First-principles data

| formula | space group | system | functional | remark | surface energy σ [J m-2] |
|---|---|---|---|---|---|
| Na₃Li₃Sb₂F₁₂ | Ia-3d | (110) slab | r2SCAN+rVV10 | perhaps lowered by a distortion | 0.3 |
| RuN₃Cl₂ | C2/m | (20-1) slab | r2SCAN+rVV10 | - | 0.1 |
| Cs4Te3SeS2 | P1 | (011) surface | r2SCAN+rVV10 | - | 0.3 |
| TiMoRu₂ | Fm-3m | (331) slab | GGA-PBEsol | - | 2.3 |
| MgTe | F-43m | (100) slab | r²SCAN | - | 0.6 |
| LiSr₆Mg₂₃ | Fm-3m | (310) slab | r²SCAN | - | 0.7 |
| Ta₉Ir₈AuGa₂Si₇ | I-4m2 | (109) slab | r²SCAN | may be polar | 2.3 |
| CdGa6As4Se4 | F-43m | (210) surface | r2SCAN+rVV10 | - | 0.7 |